Simulation summary

a collision-limit estimate on ωB97M-V//PBE0-D3(BJ) gives the gas-phase reaction BH2(OtBu) → BH(OtBu) + H (remark: not checked against measurements) an upper-bound log10 k(p→∞) at 200 °C, with k in s⁻¹ of -31.2, an upper-bound log10 k(p→∞) at 300 °C, with k in s⁻¹ of -22.8 and an upper-bound log10 k(p→∞) at 400 °C, with k in s⁻¹ of -16.9.